DFT results

At the r2SCAN level, Ba2FePtN (P4/mmm) (at 4 GPa) shows a length of lattice vector a of 5.568 Å, a unit cell dimension c of 3.628 Å, a ρ of 7.967 g/cc, an average distance from each atom to its closest neighbor of 2.504 Å and a mean Fe-site bond distance (CN = 2) of 1.814 Å.